DFT results

Task: estimate the DFT (r2SCAN) result for hexagonal Ga2(SeO3)3 (gallium selenite) in P6_3/m.
Answer: dE_g/dP 170 meV/GPa, calculated band gap volume deformation potential -8.36 eV, calculated dE_g^dir/d ln V -8.60 eV and modulus of hydrostatic compression 49.3 GPa